Calculated properties

formula	case	functional	remark	⟨q$_{Bader}$⟩, added S, CN_Si = 2 [e]	d_S-Si (avg.), added S bound to 2 Si [Å]
CoSi$_{2}$(111) with an Si-Co-Si surface trilayer, originally bare, with an adsorbed S density of 3.6 atoms nm⁻²	1.10 nm² surface cell	r2SCAN+rVV10	a rebuilt layer, which a real surface needn't reach	-1.27	2.159